First-principles data

Compound	Space group	Method	Result
Ra2CrPuO6	Fm-3m	r2SCAN+U shifted to the HSE06 gap	refractive index at long wavelengths 2.20; electronic permittivity 4.84; refractive index at 589 nm 2.28; onset of direct absorption at 1 per μm 3.08 eV; computed onset above band gap 0.62 eV; onset of direct absorption at 10 per μm 3.67 eV
Sr3EuZr4O12	No. 6	r2SCAN shifted to the HSE06 gap	refractive index at long wavelengths 2.04; electronic permittivity 4.18; refractive index at 589 nm 2.31; birefringence at long wavelengths 0.010; birefringence at 589 nm 0.063; onset of direct absorption at 1 per μm 2.07 eV
Na2UO2(P2O7)	Pna21	r2SCAN shifted to the HSE06 gap	refractive index at long wavelengths 1.68; electronic permittivity 2.83; refractive index at 589 nm 1.71; birefringence at long wavelengths 0.058; birefringence at 589 nm 0.044; Abbe number 34
AgAl2Te3Br	No. 8	r2SCAN+rVV10 shifted to the HSE06 gap	refractive index at long wavelengths 2.45; electronic permittivity 5.99; refractive index at 589 nm 2.65; birefringence at long wavelengths 0.048; birefringence at 589 nm 0.115; onset of direct absorption at 1 per μm 2.46 eV
Pr2NiZrO6	P21/c	r2SCAN+U shifted to the HSE06 gap	refractive index at long wavelengths 2.08; electronic permittivity 4.35; refractive index at 589 nm 2.13; birefringence at long wavelengths 0.041; birefringence at 589 nm 0.045; Abbe number 38
FrTl3Br8	No. 164	r2SCAN+rVV10 shifted to the HSE06 gap	refractive index at long wavelengths 1.86; electronic permittivity 3.45; refractive index at 589 nm 2.04; birefringence at long wavelengths 0.063; birefringence at 589 nm 0.101; onset of direct absorption at 1 per μm 2.44 eV
K3La3ZrO8	R-3m	r2SCAN shifted to the HSE06 gap	refractive index at long wavelengths 1.82; electronic permittivity 3.33; refractive index at 589 nm 1.86; birefringence at long wavelengths 0.126; birefringence at 589 nm 0.136; Abbe number 36
SrHgBe2F8	No. 12	r2SCAN shifted to the HSE06 gap	refractive index at long wavelengths 1.46; electronic permittivity 2.14; refractive index at 589 nm 1.47; birefringence at long wavelengths 0.030; birefringence at 589 nm 0.032; Abbe number 74
MgVP2O7	No. 2	r2SCAN+U shifted to the HSE06 gap	refractive index at long wavelengths 1.68; electronic permittivity 2.83; refractive index at 589 nm 1.70; birefringence at long wavelengths 0.034; birefringence at 589 nm 0.037; Abbe number 64
Na2YAcF8	No. 119	r2SCAN shifted to the HSE06 gap	refractive index at long wavelengths 1.47; electronic permittivity 2.16; refractive index at 589 nm 1.48; birefringence at long wavelengths 0.007; birefringence at 589 nm 0.007; Abbe number 98
C16H11N3	No. 2	r2SCAN+rVV10 shifted to the HSE06 gap	refractive index at long wavelengths 1.98; electronic permittivity 3.92; refractive index at 589 nm 2.15; birefringence at long wavelengths 0.658; birefringence at 589 nm 0.848; onset of direct absorption at 1 per μm 2.55 eV
CsAt2F	No. 123	r2SCAN+rVV10 shifted to the HSE06 gap	refractive index at long wavelengths 2.09; electronic permittivity 4.37; refractive index at 589 nm 2.24; birefringence at long wavelengths 0.784; birefringence at 589 nm 1.071; onset of direct absorption at 1 per μm 2.97 eV
Ca3Y3AgTe8	No. 166	r2SCAN+rVV10 shifted to the HSE06 gap	refractive index at long wavelengths 2.80; electronic permittivity 7.85; refractive index at 589 nm 3.18; birefringence at long wavelengths 0.105; birefringence at 589 nm 0.147; onset of direct absorption at 1 per μm 1.41 eV
weberite-type Gd3NbO7	No. 20	r2SCAN shifted to the HSE06 gap	refractive index at long wavelengths 2.08; electronic permittivity 4.34; refractive index at 589 nm 2.13; birefringence at long wavelengths 0.061; birefringence at 589 nm 0.068; Abbe number 33
C5H13ClN2O2S	No. 11	r2SCAN+rVV10 shifted to the HSE06 gap	refractive index at long wavelengths 1.64; electronic permittivity 2.68; refractive index at 589 nm 1.65; birefringence at long wavelengths 0.021; birefringence at 589 nm 0.022; Abbe number 63
Mg2PdO4	No. 74	r2SCAN shifted to the HSE06 gap	refractive index at long wavelengths 2.21; electronic permittivity 4.90; refractive index at 589 nm 2.33; birefringence at long wavelengths 0.167; birefringence at 589 nm 0.181; onset of direct absorption at 1 per μm 3.16 eV